{"compound": "corundum-type V2O3", "space_group": "R-3c", "system": "(11-20) surface, 9.5 Å film", "method": "r2SCAN", "density of electronic states g(E) within roughly 0.2 eV on either side of the Fermi level [states/eV per atom]": 0.354, "spin polarization near E_F [%]": 100, "maximum local spin moment [μB]": 1.839}
{"compound": "ThS₂", "space_group": "Fm-3m, No. 225", "system": "neutral thorium self-interstitial (Thᵢ), 48-atom cell, S-rich", "method": "HSE06", "remark": "doubtful: it includes the strain energy of another functional's geometry", "ΔE_f [eV]": 6.11}
{"compound": "GaInAuCa", "space_group": "C2/m, No. 12", "system": "(100) facet, 5.2 Å film", "method": "BEEF-vdW", "density of electronic states g(E) within roughly 0.2 eV on either side of the Fermi level [states/eV per atom]": 0.620}
{"compound": "Mo₂SSe₃", "space_group": "Pmc2₁, No. 26", "system": "2D sheet, 1 layer", "method": "HISS", "remark": "doubtful", "ionisation energy [eV]": 6.19}